Simulation summary

Q: What does transition-state theory on optB88-vdW//r²SCAN+rVV10 give for the reaction C5H15N2Si* + H* → CH4 + C4H12N2Si* at a full inhibitor layer of tris(dimethylamino)(methyl)silane (bound by SiMe(NMe2)3 + H* → SiC5H15N2* + C2H7N; 1.4 per nm²) on amorphous SiO2 film surface with an areal OH density of 4.1/nm² (cell footprint 1.45 nm²) (remark: r2SCAN+rVV10 missed its lab check on layers' densities and losses; one patch of a glass that a learned potential made; the saddle may be that of another motion; the slab has a lower form)?
A: The common logarithm of the net per-site reaction rate in s⁻¹ at 150 °C, competition from other reactions ignored is -16.6, the common logarithm of the net per-site reaction rate in s⁻¹ at 250 °C, competition from other reactions ignored is -10.7, the common logarithm of the net per-site reaction rate in s⁻¹ at 350 °C, competition from other reactions ignored is -6.8 and the common logarithm of the net per-site reaction rate in s⁻¹ at 450 °C, competition from other reactions ignored is -3.9.